crystal & space group & case & method & remark & result \\
\hline
Ni$_3$Hf & No. 194 & - & DFT (PBE) & - & formation energy per atom -0.53 eV atom⁻¹ \\
A15 niobium-germanium & - & neutral hydrogen at an interstitial site, 32 atoms per supercell & DFT (PBE) & doubtful & density of states within about 0.4 eV of the Fermi energy 0.938 states/eV per atom \\
α-zirconium(0001) slab & - & 7.7 Å thin film & DFT (PBEsol) & - & average nearest-neighbor distance ⟨d$_{NN}$⟩ 3.079 Å; vertical distance between the film's topmost and bottommost nuclei 4.943 Å; minimum atomic pair distance r$_{min}$ 3.079 Å \\
gamma-Y2Si2O7 & P21/c & (010) surface, 5.4 Å film & DFT (PBEsol) & - & E$_{surf}$ 1.14 J m⁻² \\